Calculated properties

DFT-PBE predicts that Br1 Li1 in No. 225 (same cell size and shape as LiCl) has an elastic-constant Debye temperature TD of 364.9 K. Measurements on unstrained Br1 Li1 (rock salt, Fm-3m) find a Debye temperature of 246.8 K (from elastic constants).

rev-vdW-DF2 predicts that Ge1 S1 Sn1 Te1 in No. 160 has an elastic-constant Debye temperature TD of 233.5 K.

DFT-PBEsol predicts that Ga2 In1 O6 Sc1 in No. 164 has an elastic-constant Debye temperature TD of 553.6 K.

DFT-PBE predicts that B1 InN has an elastic-constant Debye temperature TD of 479.9 K. In experiments on InN (P63mc), the Debye temperature is 660 K (calorimetric, fit over narrow temperature range, heat capacity Debye fit).

PET-OMAD-S+D3(BJ) (machine-learned potential) predicts that Al3 As2 In1 Sb2 in No. 5 has an elastic-constant Debye temperature TD of 277.7 K.

SevenNet-l3i5 (machine-learned potential) predicts that SnSi5C6 in Cm has an elastic-constant Debye temperature TD of 789.2 K.

DFT-PBEsol gives YGaS3 in R3c (at 0.5 GPa) an elastic-constant Debye temperature TD of 292.7 K.

DFT (LDA) predicts that In1 Li1 S2 in No. 156 has an elastic-constant Debye temperature TD of 250.5 K.

DFT-PBEsol gives Sr3O2Se in P-3m1 an elastic-constant Debye temperature TD of 350.3 K.

DFT-PBE predicts that C1 N1 Nb2 in No. 123 has an elastic-constant Debye temperature TD of 700.8 K.

DFT-PBE predicts that Ni3Si in Pm-3m (on the lattice of Ni3Ge) has an elastic-constant Debye temperature TD of 496.4 K.

DFT-PBEsol predicts that Cu1 F1 Ge1 P1 in No. 123 has an elastic-constant Debye temperature TD of 411.5 K.

DFT-PBEsol predicts that Li2 O6 Sb1 Ta1 in No. 148 has an elastic-constant Debye temperature TD of 602.8 K.

DFT-PBE gives Lu1 Nb1 O8 Si2 in No. 119 an elastic-constant Debye temperature TD of 610.6 K.

DFT-PBEsol gives Mg3 P2 in No. 164 an elastic-constant Debye temperature TD of 446.5 K.

DFT-PBEsol predicts that C1 Ge1 Mg1 S1 in No. 25 has an elastic-constant Debye temperature TD of 447.5 K.

DFT-PBEsol gives Ag1 Cu3 O2 in No. 166 an elastic-constant Debye temperature TD of 178.8 K.

DFT-PBEsol gives B4 Th1 Ti1 in No. 65 an elastic-constant Debye temperature TD of 706.6 K.

DFT-PBE predicts that As2 In4 P1 Sb1 in No. 8 (remark: doubtful) has an elastic-constant Debye temperature TD of 229.3 K.

DFT-PBE predicts that Pb1 S1 in No. 194 has an elastic-constant Debye temperature TD of 209.1 K. Experiment gives Pb1 S1 (NaCl type, Fm-3m) a Debye temperature of 225 K (calorimetric).

DFT-PBE predicts that Ag2 Nb1 O6 Ta1 in No. 146 has an elastic-constant Debye temperature TD of 309.7 K.

PET-OMat-S (machine-learned potential) gives InGa2P2Sb in Imm2 an elastic-constant Debye temperature TD of 283.3 K.

DFT-PBE gives ordered Si0.5Ge0.5 in No. 164 an elastic-constant Debye temperature TD of 449.2 K.

DFT-PBEsol predicts that Y2ScInN4 in R3m has an elastic-constant Debye temperature TD of 583.9 K.

revPBE+D3(BJ) predicts that Cd5Se4Te in I-4m2 has an elastic-constant Debye temperature TD of 157.5 K.

DFT-PBEsol predicts that Al2 Cu1 Ni1 in No. 123 has an elastic-constant Debye temperature TD of 492.8 K.

DFT-PBEsol gives Au1 In2 in No. 164 an elastic-constant Debye temperature TD of 138.5 K. In the lab, Au1 In2 (CaF2 type, Fm-3m) shows a Debye temperature of 187 K (calorimetric, extrapolated to 0 K).

DFT-PBEsol predicts that Lu2 O7 Si2 in No. 12 has an elastic-constant Debye temperature TD of 466.2 K.

AM05 gives Hg1 Li1 Na1 Te2 in No. 115 an elastic-constant Debye temperature TD of 152.1 K.

bond-order (force field) predicts that ordered Cd0.5Zn0.5Te in No. 122 has an elastic-constant Debye temperature TD of 197.9 K.

rigid-ion Morse (force field) gives Al1 O3 Sc1 in No. 221 an elastic-constant Debye temperature TD of 805.3 K.

PET-OMAD-S (machine-learned potential) gives Ge1 N4 Si1 Sn1 in No. 24 an elastic-constant Debye temperature TD of 542.5 K.